formula & case & method & remark & E$_{seg}$ relative to a substitutional site in bulk WSi$_{2}$ (negative if bound) [eV] \\
\hline
Al substituting for Si at the (114)[1-10] symmetric tilt grain boundary in C11b WSi2 & substituting for Si 1.7 Å from the boundary plane, one solute atom per 0.82 nm² & r2SCAN & not checked against measurements & 0.09 \\